First-principles data

[HSEsol] ordered Ga0.5Al0.5P0.25Sb0.25As0.5 (Pm, monoclinic): energy of mixing from Ga2Al2PAs3 and Ga2Al2PSb3 in the Pmm2 structure = 18.33 meV/atom